formula  case  theory  remark  result
isolated Pt adatom on Ti(0001) under 3% biaxial compressive strain  -  GGA-PBEsol  probably depends on the cell's size; the program warned about an electronic state; the clean slab's structure differs between functionals  distance to the closest Ti atom at the energetically most favorable site 2.44 Å; adatom height at the lowest-energy site, relative to the outermost atom of the clean surface 1.36 Å; Hirshfeld spin moment (absolute value) of the adsorbed atom at its global-minimum adsorption site 0.00 μ_B
single In-for-Mo substitution 0.1 Å deep in the Mo/Si-terminated (110) slab of tetragonal MoSi₂  off-site relaxation of In  r²SCAN+rVV10 on rescaled rev-vdW-DF2 geometries  the same calculation in rev-vdW-DF2 missed its lab check on pure metals  ΔE for host + InH₃(g) → host with In in place of one Mo + 3/2 H₂(g) + Mo(s) -0.36 eV; energy of segregation from the corresponding site 4.6 Å deep to this site (negative if favorable) -3.71 eV